DFT results

formula; space group; case; theory; remark; isotropic component of the aluminum-27 hyperfine interaction [MHz]; ²⁷Al anisotropic hyperfine constant b (A∥ = a + 2b) [MHz]
alpha-aluminum(III) oxide; R3̄c; C_{Al}–C_{Al}, charge +3, spin 1/2, about C1 symmetry, nucleus: Al with 5 O at 1.82 to 1.99 Å, 1.99 Å from the atom with the most spin; DD-PBE0 on HSE06 geometries; the isotropic part lacks core polarization; -13.5; 1.05
wurtzite aluminium nitride; P6₃mc; S_{N}–V_{Al}, charge 0, spin 1, about Cs symmetry, nucleus: Al with 4 N at 1.88 to 1.89 Å, 1.89 Å from the atom with the most spin, mean of 2 alike; HSE06; the isotropic part lacks core polarization; -12.8; 0.62